| Compound | Space group | System | Functional | Remark | E_form [eV] |
|---|---|---|---|---|---|
| HfNbN2 | Pbcm, orthorhombic | neutral Nb_Hf defect, 32-atom cell, μi = μi(pure element) | DFT-HSE06 | doubtful: it includes the strain energy of another functional's geometry | 1.12 |
| ordered In0.75Ga0.25N | R-3m, rhombohedral | neutral V_N defect (next to 3 Ga and 3 In), 32-atom cell, μi = μi(pure element) | DFT (LDA) | doubtful: it includes the strain energy of another functional's geometry | 1.82 |
| LaScO3 | P-6m2, hexagonal | neutral Sc_La defect, 45-atom cell, μi = μi(pure element) | DFT-HSE06 | doubtful: it includes the strain energy of another functional's geometry | -0.32 |
| TaFeAs | Pnma | neutral Ta vacancy, 24-atom cell, from the pure elements | MACE-MPA-0 (machine-learned potential) | - | 0.86 |
| CoCuAl6 | Pmmm, orthorhombic | neutral Cu_Co defect, 32-atom cell, μi = μi(pure element) | DFT-r2SCAN | - | 0.50 |
| ordered In0.5Al0.5P | Cm, monoclinic | neutral F_i defect, 36-atom cell, μi = μi(pure element) | PET-MAD-S 1.6 (machine-learned potential) | - | -2.83 |
| CdHgZn6Te8 | Cm | neutral Cd interstitial, 32-atom cell, from the pure elements | DFT-r2SCAN | - | 0.80 |
| PtPd3Te8 | C2/m, monoclinic | neutral Pd_i defect, 36-atom cell, μi = μi(pure element) | PET-OMAD-S (machine-learned potential) | - | 0.12 |
| Ga2Al4N3P3 | P3m1, trigonal | neutral Cu_i defect, 48-atom cell, μi = μi(pure element) | DFT-PBEsol | doubtful | 1.74 |
| UPd2S4 | C2/c, monoclinic | neutral S_Pd defect, 28-atom cell, μi = μi(pure element) | DFT-HSE06 | doubtful: it includes the strain energy of another functional's geometry | 2.63 |
| SrPd2ZnGa | I-4m2, tetragonal | neutral V_Zn defect, 25-atom cell, μi = μi(pure element) | MACE-MPA-0 (machine-learned potential) | - | 0.97 |
| Pt2Pd4GeSi2 | P1, triclinic | neutral Pd_Pt defect (3-fold site), 27-atom cell, μi = μi(pure element) | DFT (LDA) | doubtful: it includes the strain energy of another functional's geometry | -0.19 |
| Ba2YAg3Bi4 | P-4m2, tetragonal | neutral Bi_Ag defect (4-fold site), 30-atom cell, μi = μi(pure element) | r²SCAN+SOC | doubtful: it includes the strain energy of another functional's geometry | -0.12 |
| Sr2Zn3Al4Si | P-4m2 | neutral Al vacancy (site 1 of 3), 30-atom cell, from the pure elements | PET-OMat-S (machine-learned potential) | - | 1.30 |
| La2Ru3CoGa4 | P-4m2, tetragonal | neutral La_i defect, 30-atom cell, μi = μi(pure element) | DFT-r2SCAN | doubtful | 3.00 |
| Nb12Pd3In | Pmmm, orthorhombic | neutral V_Nb defect (site 1 of 5), 32-atom cell, μi = μi(pure element) | r²SCAN+SOC | doubtful: it includes the strain energy of another functional's geometry | 2.59 |
| TaWS3Te | P1, triclinic | neutral W_Ta defect (6-fold site), 24-atom cell, μi = μi(pure element) | MS2 | doubtful: it includes the strain energy of another functional's geometry | 0.95 |
| Hf2Ti2GeSi7 | C2 | neutral Si vacancy (next to 3 Hf, 5 Si and 2 Ti), 24-atom cell, from the pure elements | DFT-r2SCAN | - | 2.34 |
| Ru3CoRh2Al6 | Cmmm | neutral Ru vacancy (site 2 of 2), 36-atom cell, from the pure elements | DFT-HSE06 | doubtful: it includes the strain energy of another functional's geometry | 2.38 |
| In2SiO5 | P-1, triclinic | neutral Si_i defect, 32-atom cell, μi = μi(pure element) | DFT-PBEsol | - | 2.57 |
| V2Te9 | C2/c, monoclinic | neutral F_i defect, 44-atom cell, μi = μi(pure element) | HSE06+D3(BJ) | doubtful: it includes the strain energy of another functional's geometry | -4.42 |
| Mn3WO6 | R-3, rhombohedral | neutral V_W defect (site 2 of 2), 40-atom cell, μi = μi(pure element) | DFT-PBEsol | not the ground state | 2.21 |
| ordered Sc0.5Al0.5N | Pmm2, orthorhombic | neutral V_Al defect (site 1 of 3), 48-atom cell, μi = μi(pure element) | PET-OMat-S (machine-learned potential) | - | 6.77 |
| PdIn6 | P4/mmm, tetragonal | neutral V_In defect (site 1 of 3), Pd-rich case, periodic cell with 28 atoms | DFT-PBEsol | - | 0.11 |
| Sc6Ge2PTe3 | C2/m, monoclinic | neutral V_Sc defect (site 1 of 2), 36-atom cell, μi = μi(pure element) | DFT-r2SCAN | - | 3.59 |
| Sc4CNSe2 | P2/m, monoclinic | neutral V_Sc defect (next to 2 C and 1 N), 32-atom cell, μi = μi(pure element) | r²SCAN-L | doubtful: it includes the strain energy of another functional's geometry | 3.83 |
| YScN2 | R3m, rhombohedral | neutral V_Sc defect (site 2 of 4), 48-atom cell, μi = μi(pure element) | SevenNet-0 (machine-learned potential) | - | 7.26 |
| K2AuSb | Cmcm, orthorhombic | neutral Au_K defect, 32-atom cell, μi = μi(pure element) | DFT-PBEsol | - | 0.91 |
| ordered InP0.25As0.75 | R-3m, rhombohedral | neutral V_As defect (site 2 of 2), 32-atom cell, μi = μi(pure element) | DFT-r2SCAN | - | 0.16 |
| ordered W0.5Mo1.5C | P2, monoclinic | neutral Mo_i defect, 24-atom cell, μi = μi(pure element) | DFT-r2SCAN | doubtful | 6.29 |
| ordered Sr0.75Ca0.25Al2 | Cm, monoclinic | neutral V_Al defect (site 1 of 4), 36-atom cell, μi = μi(pure element) | r²SCAN+SOC | doubtful: it includes the strain energy of another functional's geometry | 1.37 |
| LaPtBi | P6_3mc, hexagonal | neutral V_Pt defect, 54-atom cell, μi = μi(pure element) | r²SCAN+SOC | doubtful: it includes the strain energy of another functional's geometry | 0.75 |